DFT results

LiSr2La2RuO8 (space group Imm2)
functional: DFT (r2SCAN)
Ru–O nearest-neighbor distance: 1.90 Å
Li–O nearest-neighbor distance: 1.94 Å
La–O nearest-neighbor distance: 2.21 Å
Sr–O nearest-neighbor distance: 2.36 Å

Y2ZnGa3 (space group Fmmm)
functional: DFT (r2SCAN)
Zn–Ga nearest-neighbor distance: 2.47 Å
Y–Ga nearest-neighbor distance: 3.12 Å

MnAu2 (space group Pnma)
functional: DFT (r2SCAN)
Mn–Au nearest-neighbor distance: 2.78 Å

Y2Pt6Si (space group C2/m)
functional: DFT (r2SCAN)
Pt–Si nearest-neighbor distance: 2.39 Å
Y–Pt nearest-neighbor distance: 2.94 Å

Cs3NpSb2Te6 (space group C2/m)
functional: r2SCAN+rVV10
Sb–Te nearest-neighbor distance: 3.10 Å
Np–Te nearest-neighbor distance: 3.17 Å
Cs–Te nearest-neighbor distance: 3.76 Å

La3PtBi (space group Pnma)
functional: r2SCAN+rVV10
La–Pt nearest-neighbor distance: 2.95 Å
La–Bi nearest-neighbor distance: 3.26 Å

BaCrO4 (space group Pnma)
functional: DFT (r2SCAN)
Cr–O nearest-neighbor distance: 1.63 Å
Ba–O nearest-neighbor distance: 2.74 Å

Sc5InGa2 (space group I4/mcm)
functional: DFT (r2SCAN)
closest Ga–Ga contact distance: 2.64 Å
Sc–Ga nearest-neighbor distance: 2.84 Å
Sc–In nearest-neighbor distance: 3.07 Å

WCo2Ir (space group Cmcm)
functional: DFT (r2SCAN)
W–Co nearest-neighbor distance: 2.53 Å
Co–Ir nearest-neighbor distance: 2.55 Å

Ba8Pd3Au2 (space group Cmmm)
functional: DFT (r2SCAN)
Ba–Pd nearest-neighbor distance: 3.31 Å
Ba–Au nearest-neighbor distance: 3.39 Å

La2Pd5Al3 (space group Ibam)
functional: DFT (r2SCAN)
Pd–Al nearest-neighbor distance: 2.49 Å
La–Pd nearest-neighbor distance: 2.97 Å

Rb2GeTe3O12 (space group R-3m)
functional: DFT (r2SCAN)
Te–O nearest-neighbor distance: 1.87 Å
Ge–O nearest-neighbor distance: 1.88 Å
Rb–O nearest-neighbor distance: 3.01 Å

FeCo3 (space group Immm)
functional: DFT (r2SCAN)
Fe–Co nearest-neighbor distance: 2.42 Å
closest Co–Co contact distance: 2.43 Å

Pd3Cu2Ag (space group P4/mmm)
functional: DFT (r2SCAN)
Pd–Cu nearest-neighbor distance: 2.60 Å
closest Ag–Ag contact distance: 2.81 Å

YMg2 (space group Fd-3m)
functional: DFT (r2SCAN)
closest Mg–Mg contact distance: 3.02 Å
Y–Mg nearest-neighbor distance: 3.54 Å

BaCdIn2Cl6 (space group R-3)
functional: r2SCAN+rVV10
Cd–Cl nearest-neighbor distance: 2.61 Å
Ba–Cl nearest-neighbor distance: 3.05 Å
In–Cl nearest-neighbor distance: 3.06 Å

Zr6PdZn (space group I4/mmm)
functional: DFT (r2SCAN)
Zr–Pd nearest-neighbor distance: 2.93 Å
Zr–Zn nearest-neighbor distance: 2.93 Å
closest Zr–Zr contact distance: 3.18 Å

YCuAuGe2 (space group I-4m2)
functional: DFT (r2SCAN)
closest Ge–Ge contact distance: 2.41 Å
Au–Ge nearest-neighbor distance: 2.53 Å
Cu–Ge nearest-neighbor distance: 2.53 Å
Y–Ge nearest-neighbor distance: 3.17 Å

Ta2PdTe5 (space group Cmcm)
functional: r2SCAN+rVV10
Pd–Te nearest-neighbor distance: 2.65 Å
Ta–Te nearest-neighbor distance: 2.76 Å

Cs2HfIBr5 (space group I4mm)
functional: r2SCAN+rVV10
Hf–Br nearest-neighbor distance: 2.61 Å
Hf–I nearest-neighbor distance: 2.86 Å
Cs–Br nearest-neighbor distance: 3.86 Å

OsSi (space group Pm-3m)
functional: DFT (r2SCAN)
Os–Si nearest-neighbor distance: 2.54 Å

CsNaVSe3 (space group Cmcm)
functional: r2SCAN+rVV10
V–Se nearest-neighbor distance: 2.25 Å
Na–Se nearest-neighbor distance: 2.81 Å
Cs–Se nearest-neighbor distance: 3.54 Å

BaNi2Ir (space group R3m)
functional: DFT (r2SCAN)
Ni–Ir nearest-neighbor distance: 2.43 Å
closest Ni–Ni contact distance: 2.44 Å
Ba–Ni nearest-neighbor distance: 2.90 Å

HfZrPt2Sn2 (space group Pm)
functional: DFT (r2SCAN)
Hf–Pt nearest-neighbor distance: 2.74 Å
Pt–Sn nearest-neighbor distance: 2.74 Å
Zr–Pt nearest-neighbor distance: 2.76 Å

TiPtCuIn (space group F-43m)
functional: DFT (r2SCAN)
Pt–In nearest-neighbor distance: 2.74 Å
Ti–Cu nearest-neighbor distance: 2.74 Å
Ti–Pt nearest-neighbor distance: 2.74 Å

Th4GeAsTe2 (space group P2/m)
functional: r2SCAN+rVV10
Th–As nearest-neighbor distance: 2.95 Å
Th–Ge nearest-neighbor distance: 2.95 Å
Th–Te nearest-neighbor distance: 3.24 Å

Ag3Zn2In2 (space group P-1)
functional: DFT (r2SCAN)
closest Zn–Zn contact distance: 2.57 Å
Ag–Zn nearest-neighbor distance: 2.72 Å
Zn–In nearest-neighbor distance: 2.76 Å
Ag–In nearest-neighbor distance: 2.82 Å

Na2Co(NO3)4 (space group P21/c)
functional: r2SCAN+U
N–O nearest-neighbor distance: 1.22 Å
Co–O nearest-neighbor distance: 2.04 Å
Na–O nearest-neighbor distance: 2.35 Å

C13H12CrO5 (space group P-1)
functional: r2SCAN+rVV10
H–C nearest-neighbor distance: 1.08 Å
C–O nearest-neighbor distance: 1.16 Å
closest C–C contact distance: 1.40 Å
Cr–C nearest-neighbor distance: 1.81 Å

C14H14MnN4O4 (space group Iba2)
functional: r2SCAN+rVV10
N–H nearest-neighbor distance: 1.01 Å
C–H nearest-neighbor distance: 1.08 Å
C–O nearest-neighbor distance: 1.26 Å
C–N nearest-neighbor distance: 1.34 Å
closest C–C contact distance: 1.38 Å
O–N nearest-neighbor distance: 1.38 Å

K3TlAc2O6 (space group C2/m)
functional: DFT (r2SCAN)
Tl–O nearest-neighbor distance: 2.39 Å
Ac–O nearest-neighbor distance: 2.53 Å
K–O nearest-neighbor distance: 2.75 Å

LaAgAuSn (space group F-43m)
functional: DFT (r2SCAN)
Ag–Sn nearest-neighbor distance: 3.12 Å
La–Ag nearest-neighbor distance: 3.12 Å
La–Au nearest-neighbor distance: 3.12 Å